First-principles data

r2SCAN with HSE06 band edges gives fluorine at the selenium position in Cu1 S1 Sc1 Se2 Sr1 (Cmcm) (in the growth that favours it most) a defect formation enthalpy with the Fermi energy at midgap of 1.49 eV.

r2SCAN with HSE06 band edges gives F on O's site in P2Te2O9 (Cc) (site 4a at 0.07 0.09 0.17, in the growth that favours it most) (remark: further charges may be stable) a defect formation enthalpy with the Fermi energy at midgap of 0.76 eV.

r2SCAN+rVV10 with HSE06 band edges predicts that oxygen at the tellurium position in molybdenum ditelluride (MoTe2) (P-6m2) (site 2g at 0 0 0.4, in the growth that favours it most) has a defect formation enthalpy with the Fermi energy at midgap of 1.05 eV.

r2SCAN with HSE06 band edges gives nitrogen at the sulfur position in Cu1 Hf1 S4 Sc1 (Imma) (site 8h at 0 0.01 0.25, in the growth that favours it most) a defect formation enthalpy with the Fermi energy at midgap of 1.37 eV.

r2SCAN+rVV10 with HSE06 band edges predicts that a calcium-on-magnesium antisite defect in As2 Ca2 Mg1 (Cmc2_1) (in the growth that favours it most) has a defect formation enthalpy with the Fermi energy at midgap of 0.71 eV.

r2SCAN with HSE06 band edges gives a vacancy on the fluorine sublattice in F1 Hf1 K1 S2 (P2_1/m) (in the growth that favours it most) (remark: further charges may be stable) a defect formation enthalpy with the Fermi energy at midgap of -0.11 eV.

r2SCAN+rVV10 with HSE06 band edges gives nitrogen at the sulfur position in 1T-titanium disulfide (in the growth that favours it most) a defect formation enthalpy with the Fermi energy at midgap of 1.10 eV.

r2SCAN+rVV10 with HSE06 band edges predicts that chlorine at the selenium position in La10 Se19 (P4_2/n) (site 2a at 0.25 0.25 0.25, in the growth that favours it most) has a defect formation enthalpy with the Fermi energy at midgap of 0.27 eV.

r2SCAN+rVV10 with HSE06 band edges predicts that vanadium at the platinum position in alpha-platinum dioxide (P6_3mc) (in equilibrium with the phases into which the crystal would decompose) has a defect formation enthalpy with the Fermi energy at midgap of 1.59 eV.

r2SCAN+rVV10 with HSE06 band edges predicts that a vacancy on the magnesium sublattice in As4 Mg1 Sn2 Zn1 (I-4) (in the growth that favours it most) (remark: further charges may be stable) has a defect formation enthalpy with the Fermi energy at midgap of 1.79 eV.

r2SCAN+rVV10 with HSE06 band edges gives a vacancy on the sulfur sublattice in Bi2 Ge1 S4 (R-3m) (site 6c at 0 0 0.13, in the growth that favours it most) (remark: further charges may be stable; By its imaginary polar vibration the perfect crystal would distort at 0 K, and these numbers are for the undistorted form) a defect formation enthalpy with the Fermi energy at midgap of 0.17 eV.

r2SCAN with HSE06 band edges predicts that iron at the molybdenum position in Ba1 Mo4 O16 P2 (I-42m) (in the growth that favours it most) (remark: further charges may be stable) has a defect formation enthalpy with the Fermi energy at midgap of 2.13 eV.

r2SCAN with HSE06 band edges gives Ni vacancy in AgNiSbS3 (P212121) (in the growth that favours it most) (remark: further charges may be stable) a defect formation enthalpy with the Fermi energy at midgap of 1.26 eV.

r2SCAN with HSE06 band edges gives a vacancy on the sulfur sublattice in Mg1 Mo3 S4 (P-1) (site 2i at 0.4 0.21 0.14, in the growth that favours it most) a defect formation enthalpy with the Fermi energy at midgap of 1.89 eV.

r2SCAN with HSE06 band edges gives fluorine at the selenium position in copper germanium selenide (Cu2GeSe3) (Cc) (site 4a at 0.38 0.08 0.13, in the growth that favours it most) (remark: further charges may be stable) a defect formation enthalpy with the Fermi energy at midgap of 1.69 eV.

r2SCAN with HSE06 band edges gives lanthanum at the strontium position in orthorhombic strontium hafnate (Pnma) (in the growth that favours it most) (remark: further charges may be stable) a defect formation enthalpy with the Fermi energy at midgap of -1.77 eV.

r2SCAN with HSE06 band edges gives fluorine at the oxygen position in olivine magnesium orthogermanate (site 8d at 0.16 0.52 0.27, in the growth that favours it most) (remark: further charges may be stable) a defect formation enthalpy with the Fermi energy at midgap of 0.50 eV.

r2SCAN with HSE06 band edges gives nitrogen at the oxygen position in M-holmium tantalate (site 8f at 0.24 0.47 0.21, in the growth that favours it most) a defect formation enthalpy with the Fermi energy at midgap of 1.42 eV.

r2SCAN with HSE06 band edges predicts that a vacancy on the barium sublattice in Ba4 Nb2 O12 Te1 (R3m) (site 3a at 0 0 0.15, in the growth that favours it most) has a defect formation enthalpy with the Fermi energy at midgap of 1.50 eV.

r2SCAN with HSE06 band edges predicts that Li on Be's site in SrBe2N2 (I4/mcm) (in the growth that favours it most) (remark: further charges may be stable) has a defect formation enthalpy with the Fermi energy at midgap of 1.33 eV.

r2SCAN with HSE06 band edges predicts that lithium at the magnesium position in Ca2 Mg1 O3 (P-3m1) (in the growth that favours it most) (remark: further charges may be stable) has a defect formation enthalpy with the Fermi energy at midgap of -0.66 eV.

r2SCAN with HSE06 band edges predicts that oxygen at the phosphorus position in Cu1 Mg1 P1 (Pnma) (in the growth that favours it most) has a defect formation enthalpy with the Fermi energy at midgap of 3.05 eV.

r2SCAN with HSE06 band edges predicts that a vacancy on the zinc sublattice in Cd1 S4 Zn3 (P-43m) (in the growth that favours it most) has a defect formation enthalpy with the Fermi energy at midgap of 1.50 eV.

r2SCAN with HSE06 band edges predicts that aluminum at the zinc position in tetragonal zinc fluoride (in the growth that favours it most) has a defect formation enthalpy with the Fermi energy at midgap of -1.29 eV.